First-principles data

Calculations on a polar o-phase (Pca21) Hf₀.₅Zr₀.₅O₂ (001) layer between two grounded Si-terminated CoSi₂ (001) contacts (8 cation planes thick, ordered alloy, fluorite-type CoSi2 strained to fit the film, abrupt single-domain model, polarization counted from cubic fluorite, with 1/2 O removed and 1/2 N added for each outermost cation at its top interface, polarized toward the top interface) with LDA on r2SCAN+rVV10 geometries (remark: not checked against measurements; the electrode is strained by up to 5.1%; includes any change in the interface's reconstruction) yield an energy change from the stoichiometric interface (relative to O2 and N2 at 0 K, uncorrected) of 3.33 eV per O replaced.

With LDA on r2SCAN+rVV10 geometries, we obtain for the TiN/o-Hf₀.₅Zr₀.₅O₂/TiN stack in short circuit ((001)-oriented Pca2_1 film, Ti-terminated (111) electrodes) (8 cation planes thick, ordered alloy, rock-salt TiN strained to fit the film, abrupt single-domain model, polarization counted from cubic fluorite, with 1/2 O removed and 1/2 N added for each outermost cation at its top interface, polarized toward the top interface) (remark: not checked against measurements; the film became distorted at an interface; the reference film became distorted at an interface; includes any change in the interface's reconstruction) an energy change from the stoichiometric interface (relative to O2 and N2 at 0 K, uncorrected) of 1.87 eV per O replaced.

Calculations on a shorted capacitor of polar (Pca21) HfO2 (001) between Ti-ended TiN(111) electrodes (8 cation planes thick, rock-salt TiN strained to fit the film, abrupt single-domain model, polarization counted from cubic fluorite, with 1/2 O removed and 1/2 F added for each outermost cation at its top interface, polarized away from the top interface) with LDA on r2SCAN+rVV10 geometries (remark: not checked against measurements; includes any change in the interface's reconstruction) yield an energy change from the stoichiometric interface (relative to O2 and F2 at 0 K, uncorrected) of 0.99 eV per O replaced.

With RPBE on r2SCAN+rVV10 geometries, we obtain for a polar orthorhombic Hf₀.₅Zr₀.₅O₂(111) thin film (space group Pca2_1) with rhodium (111) top and bottom electrodes shorted together (6 cation planes thick, ordered alloy, fcc Rh strained to fit the film, abrupt single-domain model, polarization counted from cubic fluorite, with 1/2 O removed and 1/2 F added for each outermost cation at its top interface, polarized toward the top interface) (remark: not checked against measurements; includes any change in the interface's reconstruction) an energy change from the stoichiometric interface (relative to O2 and F2 at 0 K, uncorrected) of -0.21 eV per O replaced.

With PBEsol with a finer k-mesh on r2SCAN+rVV10 geometries, we obtain for a shorted capacitor of polar (Pca21) Hf0.5Zr0.5O2 (001) between O-ended RuO2(100) electrodes (8 cation planes thick, ordered alloy, rutile RuO2 strained to fit the film, abrupt single-domain model, polarization counted from cubic fluorite, with 1/2 O removed and 1/2 N added for each outermost cation at its top interface, polarized away from the top interface) (remark: not checked against measurements; an electrode reconstructed; an energy is sensitive to spin; the reference film became distorted at an interface; includes any change in the interface's reconstruction) an energy change from the stoichiometric interface (relative to O2 and N2 at 0 K, uncorrected) of 2.47 eV per O replaced.